DFT results

1. cubic zirconium nitride (space group Fm3̄m, cubic), Fe on Zr's site at the coherent twin boundary through the cations on (111): PBEsol on r²SCAN geometries (remark: not checked against measurements; the reference site may not be converged) segregation energy at the site closest to the fault plane (negative = bound) 0.377 eV, segregation energy at the lowest-energy site near the fault (negative = bound) 0.035 eV
2. cubic aluminum nitride (space group F4̄3m, cubic), Sb on Al's site at the intrinsic stacking fault on (111), q = 0: r²SCAN (VASP) (remark: not checked against measurements) segregation energy at the site closest to the fault plane (negative = bound) 0.442 eV, segregation energy at the lowest-energy site near the fault (negative = bound) 0.018 eV, change in the fault energy per 1% of sites (of the Al sites, estimated for a dilute random solution) 11.7 mJ/m²
3. hexagonal rhenium (space group P6₃/mmc, hexagonal), Nb on Re's site at the I2 stacking fault on (0001): r²SCAN (remark: not checked against measurements) segregation energy at the site closest to the fault plane (negative = bound) -0.485 eV
4. Os (space group P63/mmc), Al on Os's site at the I2 stacking fault on (0001): r²SCAN (remark: not checked against measurements; the reference site may not be converged) segregation energy at the site closest to the fault plane (negative = bound) -0.514 eV
5. hexagonal silicon carbide (space group P6₃mc, hexagonal), interstitial Li at the triple Shockley stacking fault (5,3) on (0001), 4H, Zhdanov sequence towards the Si face, q = +1: PBEsol on rescaled r²SCAN geometries (VASP) (remark: not checked against measurements; uncertain by about 0.01 eV from the potential step across the fault) segregation energy at the lowest site near the fault centre, negative if bound, from the lower-energy side of the polar fault 0.064 eV
6. cubic zinc sulphide (space group F4̄3m, cubic), interstitial Li at the intrinsic stacking fault on (111), q = +1: PBEsol on r²SCAN geometries (remark: not checked against measurements) minimum segregation energy over sites in the planar fault, for the side of the polar fault on which the defect has the lower energy, negative if bound to the fault 0.000 eV, segregation energy (on the site near the fault that is lowest in r2SCAN, but not in this method, negative if bound, from the side of the polar fault on which the guest's energy is lower) 0.014 eV
7. Cu_Ni defect 1.4 Å beneath the Al-terminated (100) surface of NiAl: BEEF-vdW on rescaled rev-vdW-DF2 geometries (remark: the same calculation in rev-vdW-DF2 missed its lab check on pure metals) energy change on moving the impurity to this site from an equivalent site 4.3 Å below the surface -0.01 eV
8. substitutional Zr at the Si site 2.6 Å below the Si-terminated (011) surface of MnP-type RhSi, b < a < c setting: r²SCAN+rVV10 on rescaled rev-vdW-DF2 geometries (remark: the same calculation in rev-vdW-DF2 missed its lab check on pure metals; reference state: a whole plane shifted sideways, so it may depend on the slab's size) energy change on moving the impurity to this site from an equivalent site 4.2 Å below the surface -1.00 eV